Calculated properties

amorphous HfO$_{2}$ with 6.7 F atoms/nm², Cl atom (bonded to B) of intact adsorbed BCl3, adsorbate coverage of 0.84 per nm²
functional: r2SCAN ΔSCF on r2SCAN+rVV10 geometries
remark: its lab check passed, but had no case like this; one small patch, and a learned potential made the glass; the surface is metastable, as it has a lower form
Cl 2p3/2 BE (vs. E$_{vac}$ of the adsorbate-free surface, one-point calibration to experiment): 204.55 eV

GaN(10-10), with one F on each top Ga and one H on each top N, Cl atom (in Cl4Hf; bonded to Hf; accepting an H bond from N; one of 3 alike) of reacted HfCl4 (turned into Cl4FHf (with F from the slab, on F and Ga)), coverage 1.01 per nm²
functional: HSE06 ΔSCF on r2SCAN+rVV10 geometries
remark: its lab check passed, but had no case like this; other products may be lower
Cl 2p3/2 BE (vs. E$_{vac}$ of the adsorbate-free surface, one-point calibration to experiment): 204.31 eV

adsorbate-free (100) surface of Si$_{0.5}$Ge$_{0.5}$ with p(2×2)-ordered tilted dimers, Cl atom (bonded to Hf; one of 2 alike) of intact adsorbed HfCl4, adsorbate coverage of 0.82 per nm²
functional: r2SCAN ΔSCF on r2SCAN+rVV10 geometries
remark: its lab check passed, but had no case like this; one random arrangement of the alloy; less sure, as electrons probably drifted into a level that the hole pulls down
Cl 2p3/2 BE (vs. E$_{vac}$ of the adsorbate-free surface, one-point calibration to experiment): 203.75 eV

α-cristobalite SiO2(101) with 4.9 single silanols per nm², Cl atom (in Cl2Hf; bonded to Hf; accepting an H bond from O; one of 2 alike) of the adsorbed product of the step O-HfCl3* + H → O-HfCl2* + HCl (earlier: HfCl4 binds at O-H and loses Cl as HCl), coverage 0.61 per nm²
functional: HSE06 ΔSCF on r2SCAN+rVV10 geometries
remark: its lab check passed, but had no case like this; the product may have lower forms
Cl 2p3/2 BE (vs. E$_{vac}$ of the adsorbate-free surface, one-point calibration to experiment): 204.34 eV

pristine bixbyite-type In$_{2}$O$_{3}$(111), Cl atom (in Cl4Ta; bonded to Ta, and to In of the surface; Cl-Ta 2.55 Å, Cl-surface In 2.51 Å) of reacted TaCl5 (split into Cl4Ta (on In and O) and Cl (on In)), adsorbate coverage of 0.56 per nm²
functional: PBEsol ΔSCF on r2SCAN+rVV10 geometries
remark: its lab check passed, but had no case like this; other products may be lower
Cl 2p3/2 BE (vs. E$_{vac}$ of the adsorbate-free surface, one-point calibration to experiment): 204.10 eV

bare Ir(111), Cl atom (bonded to Si, and to Ir of the surface) of intact adsorbed SiCl2, coverage 0.98 per nm²
functional: PBEsol ΔSCF on r2SCAN+rVV10 geometries
remark: its lab check passed, but had no case like this; at best metastable, as a reacted form is lower
Cl 2p3/2 core-level binding energy (CLBE, Fermi-level reference, aligned to one measured peak): 198.79 eV

bare Ta(110), Cl atom (bonded to 3 Ta of the surface) of the adsorbed product of the step TaCl5 → TaCl4* + Cl*, coverage 0.81 per nm²
functional: r2SCAN ΔSCF on r2SCAN+rVV10 geometries
remark: its lab check passed, but had no case like this; the product may have lower forms
Cl 2p3/2 core-level binding energy (CLBE, Fermi-level reference, aligned to one measured peak): 199.83 eV

bare Ti(0001), Cl atom (bonded to 3 Ti of the surface; one of 2 alike) of reacted HfCl4 (split into Cl2Hf (on Ti) and 2 × Cl (on Ti)), coverage 0.84 per nm²
functional: RPBE ΔSCF on r2SCAN+rVV10 geometries
remark: its lab check passed, but had no case like this; other products may be lower
Cl 2p3/2 core-level binding energy (CLBE, Fermi-level reference, aligned to one measured peak): 199.60 eV

adsorbate-free Rh (111) facet, Cl atom (bonded to 3 Rh of the surface; one of 2 alike) of the adsorbed product of the step WCl4* → WCl3* + Cl* (earlier: WCl5 dissociates at its bond to Cl), adsorbate coverage of 1.01 per nm²
functional: PBEsol ΔSCF on r2SCAN+rVV10 geometries
remark: its lab check passed, but had no case like this; the product may have lower forms
Cl 2p3/2 core-level binding energy (CLBE, Fermi-level reference, aligned to one measured peak): 198.67 eV

bare GaAs(110) surface, Cl atom (bonded to Cl) of intact adsorbed Cl2, adsorbate coverage of 0.74 per nm²
functional: PBEsol ΔSCF on r2SCAN+rVV10 geometries
remark: its lab check passed, but had no case like this; at best metastable, as a reacted form is lower; less sure, as electrons probably drifted into a level that the hole pulls down
Cl 2p3/2 BE (vs. E$_{vac}$ of the adsorbate-free surface, one-point calibration to experiment): 201.62 eV

pristine surface of amorphous Al$_{2}$O$_{3}$, Cl atom (bonded to Al, and to Al of the surface; Cl-Al 2.28 Å, Cl-surface Al 2.29 Å) of intact adsorbed AlCl3, adsorbate coverage of 0.90 per nm²
functional: r2SCAN ΔSCF on r2SCAN+rVV10 geometries
remark: its lab check passed, but had no case like this; one small patch, and a learned potential made the glass; partly dissociated, with a bond stretched by over 18%; a bond of the surface opens
Cl 2p3/2 BE (vs. E$_{vac}$ of the adsorbate-free surface, one-point calibration to experiment): 205.97 eV

F-covered AlN(0001) (3 F per 4 topmost Al), Cl atom (bonded to Al) of intact adsorbed AlCl3, adsorbate coverage of 1.00 per nm²
functional: PBEsol ΔSCF on r2SCAN+rVV10 geometries
remark: its lab check passed, but had no case like this; the slab has an unscreened polarization field; partly dissociated, with a bond stretched by over 18%; the slab's own field lowers the top's lines by roughly 0.55 eV against the substrate's; at best metastable, as a reacted form is lower; a bond of the surface opens
Cl 2p3/2 BE (vs. E$_{vac}$ of the adsorbate-free surface, one-point calibration to experiment): 205.29 eV

adsorbate-free Pt (111) facet, Cl atom (bonded to Hf, and to Pt of the surface; one of 3 alike) of intact adsorbed HfCl4, adsorbate coverage of 0.94 per nm²
functional: RPBE ΔSCF on r2SCAN+rVV10 geometries
remark: its lab check passed, but had no case like this
Cl 2p3/2 core-level binding energy (CLBE, Fermi-level reference, aligned to one measured peak): 198.08 eV

bare CoSi2(111), ending in a Si-Co-Si trilayer, Cl atom (bonded to W) of intact adsorbed WOCl4, coverage 0.91 per nm²
functional: RPBE ΔSCF on r2SCAN+rVV10 geometries
remark: its lab check passed, but had no case like this; partly dissociated, with a bond stretched by over 18%; at best metastable, as a reacted form is lower; a charge-transfer final state, so the main line may lie higher
Cl 2p3/2 core-level binding energy (CLBE, Fermi-level reference, aligned to one measured peak): 198.13 eV

Mo(110)/a-Al$_{2}$O$_{3}$/Mo(110) stack with 6.2 extra O atoms per nm², added Cl atom (bonded to 2 Al at 2.22 to 2.49 Å and 1 Mo at 2.48 Å; 2.2 Å into the amorphous Al2O3 from the electrode's outer plane) at interstitial Cl (2.2 Å into the amorphous Al2O3 from the electrode's outer plane) in a stack
functional: PBEsol ΔSCF on r2SCAN geometries
remark: atoms' shifts narrowly missed their lab check; one small model of the interface; the stack has a lower, rebuilt form; includes a wider rearrangement of the stack; the oxide's binding energies are probably too high
Cl 2p3/2 core-electron binding energy (CEBE) from the Fermi level, with one-line calibration to experiment: 199.86 eV

bare In0.5Ga0.5As(110), Cl atom (bonded to As and In of the surface) of reacted ClF3 (split into Cl (on As and In), F (on Ga), F (on In) and F (on Ga and In)), coverage 0.69 per nm²
functional: PBEsol ΔSCF on r2SCAN+rVV10 geometries
remark: its lab check passed, but had no case like this; the alloy is an ordered stand-in; other products may be lower
Cl 2p3/2 BE (vs. E$_{vac}$ of the adsorbate-free surface, one-point calibration to experiment): 203.70 eV

Si(100)(2×1) with 0.5 ML OH and 0.5 ML H paired on each dimer, with OH confined to one side of the row, Cl atom (bonded to Si of the surface) of reacted SnCl4 (split into Cl3Sn (on Si) and Cl (on Si)), adsorbate coverage of 0.85 per nm²
functional: r2SCAN ΔSCF on r2SCAN+rVV10 geometries
remark: its lab check passed, but had no case like this; the surface is metastable, as it has a lower form; other products may be lower
Cl 2p3/2 BE (vs. E$_{vac}$ of the adsorbate-free surface, one-point calibration to experiment): 203.72 eV

bare NiAl(110), Cl atom (bonded to W, and to Ni of the surface) of intact adsorbed WCl6, coverage 1.08 per nm²
functional: PBEsol ΔSCF on r2SCAN+rVV10 geometries
remark: its lab check passed, but had no case like this; partly dissociated, with a bond stretched by over 18%; may be in another magnetic state; at best metastable, as a reacted form is lower
Cl 2p3/2 core-level binding energy (CLBE, Fermi-level reference, aligned to one measured peak): 198.97 eV

clean (0001) surface of β-Si$_{3}$N$_{4}$, Cl atom (in Cl2Si; bonded to Si) of the adsorbed product of the step SiCl3* → SiCl2* + Cl* (earlier: Si2Cl6 dissociates at its bond to SiCl3; SiCl3 = trichlorosilyl), adsorbate coverage of 0.67 per nm²
functional: PBEsol ΔSCF on r2SCAN+rVV10 geometries
remark: its lab check passed, but had no case like this; the surface is metastable, as it has a lower form; the product may have lower forms
Cl 2p3/2 BE (vs. E$_{vac}$ of the adsorbate-free surface, one-point calibration to experiment): 205.34 eV

adsorbate-free W (110) facet, Cl atom (in BCl2; bonded to B, and to 2 W of the surface) of the adsorbed product of the step BCl3 → BCl2* + Cl*, adsorbate coverage of 0.88 per nm²
functional: RPBE ΔSCF on r2SCAN+rVV10 geometries
remark: its lab check passed, but had no case like this; the product may have lower forms
Cl 2p3/2 core-level binding energy (CLBE, Fermi-level reference, aligned to one measured peak): 199.97 eV

ZrO$_{2}$(-111) (monoclinic, hydroxylated, bridging OH at 4.5 nm⁻²), Cl atom (bonded to Ta, and to Zr of the surface) of intact adsorbed TaCl5, adsorbate coverage of 0.75 per nm²
functional: r2SCAN ΔSCF on r2SCAN+rVV10 geometries
remark: its lab check passed, but had no case like this; a bond of the surface opens
Cl 2p3/2 BE (vs. E$_{vac}$ of the adsorbate-free surface, one-point calibration to experiment): 203.41 eV

bare anatase TiO2(101), Cl atom (bonded to Zr, and to Ti of the surface; one of 3 alike) of intact adsorbed ZrCl4, coverage 0.86 per nm²
functional: PBEsol ΔSCF on r2SCAN+rVV10 geometries
remark: its lab check passed, but had no case like this
Cl 2p3/2 BE (vs. E$_{vac}$ of the adsorbate-free surface, one-point calibration to experiment): 203.80 eV

hydroxylated wurtzite ZnO(0001), with 5.6 bridging OH per nm², Cl atom (bonded to Zn of the surface) of reacted AlCl3 (split into AlCl2 (on O and Zn) and Cl (on Zn)), coverage 0.92 per nm²
functional: r2SCAN ΔSCF on r2SCAN+rVV10 geometries
remark: its lab check passed, but had no case like this; the slab has an unscreened polarization field; the slab's own field lowers the top's lines by roughly 0.2 eV against the substrate's; other products may be lower
Cl 2p3/2 BE (vs. E$_{vac}$ of the adsorbate-free surface, one-point calibration to experiment): 201.52 eV

amorphous InGaZnO$_{4}$ with 6.9 OH groups/nm², Cl atom (in Cl2Zr; bonded to Zr) of the adsorbed product of the step O-H* + O-ZrCl3* → (O)2ZrCl2* + HCl (earlier: ZrCl4 binds at O-H and loses Cl as HCl), adsorbate coverage of 0.86 per nm²
functional: HSE06 ΔSCF on r2SCAN+rVV10 geometries
remark: its lab check passed, but had no case like this; one small patch, and a learned potential made the glass; the surface is metastable, as it has a lower form; the product may have lower forms
Cl 2p3/2 BE (vs. E$_{vac}$ of the adsorbate-free surface, one-point calibration to experiment): 202.69 eV